formula	symmetry	case	functional	remark	result
monoclinic CoAg	P2/m, monoclinic	on the lattice of CoCu	GGA-PBEsol	-	N(E) within ~0.2 eV of EF 0.930 states/eV per atom; spin polarization near the Fermi level -69.48 %; maximum local spin moment 1.448 Bohr magnetons
bct Sn	I4/mmm, tetragonal	-	WC	-	N(E) within ~0.2 eV of EF 0.555 states/eV per atom; average Fermi velocity 15.11 10⁵ m/s
rhombohedral ordered ZnZr₀.₅Ti₀.₅O₃	R-3, rhombohedral	R-3 order with 100% unlike pairs	LAK	doubtful: it includes the strain energy of another functional's geometry	energy relative to the R3 ordering 5.993 meV atom⁻¹
Co4B3	C2/c	+3% biaxial strain in the (100) plane	MACE-MPA-0 (machine-learned potential)	-	E(ε) − E(0) 20.07 meV atom⁻¹; average of the two in-plane principal stresses (tension taken as positive) 11.78 GPa